Computed values

HSE06 gives an O vacancy near the nitrided SiO₂/4H-SiC interface (polar faces) (0.6 Å into the amorphous SiO2 from interface 2, the C face, (000-1), of 4H-SiC against nitrided SiO2, at a site bonded to 1 C + 1 Si) (remark: one site in one model; one charge is only metastable; this method missed its lab check) a vertical level above valence band of 4H-SiC (charge -2 to -1) of 2.29 eV, a relaxation energy after the vertical transition (charge -2 to -1) of 1.35 eV and a mass-weighted displacement ΔQ between the charge states (-1/-2) of 2.9 amu^½ Å.